First-principles data

crystal  symmetry  case  method  remark  isotropic hyperfine coupling constant of ⁶⁷Zn [MHz]  ⁶⁷Zn dipolar hyperfine coupling T (A∥ = a_iso + 2T) [MHz]
wurtzite zinc monoxide  P63mc  V_O–N_O, charge 0, spin 1/2, about Cs symmetry, nucleus: Zn with 3 O at 1.93 to 1.98 Å, 3.37 Å from the atom with the most spin  DD-PBE0 on HSE06 geometries  this charge is never the stable one; the isotropic part lacks core polarization  59.9  4.72
indium gallium zinc oxide (InGaZnO4)  P2/m  Sb_Ga center, Ga and Zn ordered in rows, charge +1, spin 1/2, about Cs symmetry, nucleus: Zn with 4 O at 1.95 to 2.03 Å, 3.25 Å from the atom with the most spin, mean of 2 alike  r²SCAN on HSE06 geometries  this charge is never the stable one; the isotropic part lacks core polarization  6.65  0.17
diamond cubic elemental silicon  Fd-3m  Zn_Si–Sn_Si, charge -1, spin 1/2, about C3v symmetry, nucleus: Zn with 3 Si at 2.33 to 2.34 Å and 1 Sn at 2.66 Å, part of the defect, 2.66 Å from the atom with the most spin  r²SCAN on HSE06 geometries  the isotropic part lacks core polarization  8.59  9.99